Calculations on an Ar interstitial defect in tetragonal MgZnSe2 (space group P-4m2, #115) (ordered alloy) with DD-RSH-CAM yield a closest argon–zinc distance, charge state +2 of 2.73 Å and a closest argon–magnesium distance, charge state 0 of 2.52 Å.